Simulation summary

According to DFT (PBEsol), BaCo2GaAs (barium cobalt gallium arsenide) (Cmme, No. 67) (spins ferromagnetic) has a lattice constant a of 5.664 angstrom, a lattice parameter b of 12.02 angstrom, a unit-cell edge length c of 11.22 angstrom, a crystallographic density Dx of 6.951 g cm⁻³ and an average nearest-neighbor distance ⟨dNN⟩ of 2.503 angstrom.
According to DFT (r2SCAN), Cr7Ge (chromium germanide) (Pm-3, No. 200) has a lattice constant a of 4.523 angstrom, a crystallographic density Dx of 7.834 g cm⁻³ and an average nearest-neighbor distance ⟨dNN⟩ of 2.285 angstrom.